First-principles data

Q: What does GGA-PBEsol give for Ag2PuCl6 [C2/m] (remark: doubtful: the gap is so narrow that the bands may be inverted)?
A: The electron effective mass m* is 5.08 mₑ.

Q: What does rMS-RPBEl give for Na2MgH4 [I4/mmm] (remark: doubtful)?
A: The directionally averaged hole effective mass (harmonic mean) is 1.075 mₑ.